Simulation summary

Formula, Space group, Case, Method, Remark, Result
gaseous C6H5Br⁺, -, "doublet, cation of: bromobenzene", ωB97X-D3(BJ), -, C–Br bond length 1.814 Å; smallest carbon-carbon bond distance 1.365 Å; maximum C-C bond length 1.427 Å; C–H bond length 1.083 Å
the reaction CC(O)CO* → CCO* + CO* on Mo(111), -, -, rev-vdW-DF2, not checked against measurements, energy of reaction with all species adsorbed separately -0.69 eV
the gas-phase dissociative ionization e⁻ + CF2=CFCH=CH2 → CH2CHCFCF⁺ (rearranged) + F + 2 e⁻, -, "parent molecule: 1,1,2-trifluoro-1,3-butadiene", ωB97M-V//ωB97X-D3(BJ), -, 0 K thermochemical limit for the reaction 12.35 eV
the gas-phase reaction NbBr2 → NbBr + Br, -, -, a collision-limit estimate on r²SCAN-D4//PBE0-D3(BJ), not checked against measurements, upper-limit estimate of log10(k∞ / s⁻¹) at T = 200 °C -30.6; upper-limit estimate of log10(k∞ / s⁻¹) at T = 300 °C -22.5; upper-limit estimate of log10(k∞ / s⁻¹) at T = 400 °C -16.7
Pca2_1 HfO2 (101) slab in vacuum (8 cation layers), -, "polar axis ∥ c, surface O-to-F exchange (2 F per O) at a coverage of 3 exchanged O per 36 Å² on each face", r²SCAN on r²SCAN+rVV10 geometries, not checked against measurements; it may have no barrier to the lower form; only metastable, electron potential energy in vacuum outside the positive polar surface minus that outside the negative one -1.59 eV
InGaZnO4, P2/m, "Mg on Zn's site next to interstitial O, Ga and Zn ordered in rows, charge +1, spin 1/2, about Cs symmetry, nucleus: In with 6 O at 2.08 to 2.24 Å, 2.23 Å from the atom with the most spin, mean of 2 alike", PBEsol on HSE06 geometries, -, quadrupolar coupling constant CQ of ¹¹⁵In 187 MHz; spin density integrated over the atom's Voronoi cell -0.001 electrons
MgO (magnesium monoxide), Fm-3m, "Hg_Mg, ground-state structure at each charge state q", r2SCAN meta-GGA, not checked against measurements, "relaxation volume at charge +1, Fermi level at the top of the valence band 11.2 Å³; trace of the relaxation volume tensor for q = +1, EF at the CBM 21.0 Å³"
amorphous In-Ga-O with In:Ga = 1:1, -, "Ga atom (bonded to 4 O; 3.09 Å from the defect) at an O vacancy holding one H (charge -1; as H on metal; the missing O was bonded to 3 In; nearest metals In at 1.6 Å, In at 2.1 Å, Ga at 3.1 Å, In at 3.5 Å and In at 3.6 Å)", r2SCAN meta-GGA, "such values missed their lab check; a learned potential made the glass; it may ionize in a larger cell; metals trap two of the electrons, and in HSE06 such forms are almost never as stable as charge +1", C_Q (e²qQ/h) of ⁷¹Ga 18.8 MHz; quadrupolar asymmetry 0.06
"O vacancy near the SiO2/Si0.75Ge0.25(001) interface, with Si0.75Ge0.25 strained to Si", -, "2.7 Å inside amorphous SiO2 from interface 1, site coordinated by 2 Si, Fermi level at the valence band maximum of Si0.75Ge0.25, relative to O2 molecules", HISS, one site in one model; not checked against measurements, defect formation energy in charge state +1 8.85 eV; defect formation energy in charge state 0 5.90 eV
the gas-phase ligand exchange SiH2I2 + AlCl3 → SiHClI2 + AlHCl2, -, -, PW6B95-D3(BJ)//ωB97X-D3(BJ), not checked against measurements, H(products) − H(reactants) at 298 K 55.8 kJ mol⁻¹
SiMe3F adsorbed on bare α-Al2O3(0001), -, "coverage 0.73 per nm², reacted: split into SiC2H6F (on Al and O) and CH3 (on Al), 1 Si-C bond opened", HSE06-D3//r²SCAN+rVV10, not checked against measurements; other products may be lower, "ΔE_ads, reactive, from the gas phase (exothermic < 0) -1.70 eV"
"a 6-atom Ir cluster on TiN(111), with a full layer of O in the places of the next N, and H on one O in three", -, "lowest form found, unreacted with the surface", RPBE, "the same calculation in r2SCAN+rVV10 missed its lab check; a larger cell may hold a lower, longer shape; rests on an intact structure that is metastable against reacting with the surface; a cluster changed between flat and heaped in this method; an idealized termination; the flat form isn't level", "energy gain per atom on clustering of isolated adatoms (positive if clustering is favourable) 3.25 eV; adatom detachment energy (one atom, final state an isolated adatom) 4.83 eV; formation energy per atom relative to the bulk metal 2.52 eV; Eb = (E_slab + n E_atom − E_cluster/slab)/n 4.01 eV; energy to split into supported clusters of 3 and 3 atoms 5.29 eV"
interstitial H in amorphous In-Zn oxide (In:Zn = 1:2), -, "156-atom sample no. 2, Fermi level at the conduction band minimum, against ½H2", r2SCAN meta-GGA, a learned potential made the glass; not checked against measurements, "most-stable-site formation energy (charge -1, only hydridic H counted at -1) 1.09 eV; formation energy E_f at the most favorable site for OH with two neighboring trapped electrons at charge -1 0.38 eV"
"Si(100)-(2×1), with one NH2 and one H on each dimer, and every NH2 on the same side of the row", -, "band of the antisymmetric N-H stretch of NH2 bonded to Si (the higher in wavenumber of 2 such; one mode per cell) at the reacting site after the step N-H* + MoO2Cl2 → N-MoO2Cl* + HCl, 1.2 nm² cell", r²SCAN+rVV10, the product may have lower forms, mean internuclear distance r of the bonds taking part in the stretch 1.012 Å; bond-parallel Cartesian force constant k∥ between the two bonded atoms 41.8 eV/Å²
amorphous SiO2 with a surface fluorine density of 4.1 nm⁻², -, surface Si atom (bonded to 2 F and 2 O; 1.5 Å below the surface's top heavy atom), r²SCAN ΔSCF on r²SCAN+rVV10 geometries, "its lab check passed, but had no case like this; one small patch, and a learned potential made the glass; the surface is metastable, as it has a lower form", vacuum-referenced Si 2p3/2 core-level binding energy calibrated against one experimental peak 110.30 eV; Si 2p3/2 relative binding energy (substrate line set to zero) 0.79 eV; Si 2p3/2 BE shift from the substrate line (initial-state part only) 0.28 eV; final-state (screening) contribution to the Si 2p3/2 binding energy shift from the substrate line 0.51 eV
"Gd/Sc co-doped ZrO2 (6.25/6.25 cat.%, antipolar o-phase, Pbca) with 3.12% of its O sites vacant for charge balance", -, "σ = 0, single SQS configuration, Zr28Gd2Sc2O62", r²SCAN+rVV10, -, V/N_cation 34.07 Å³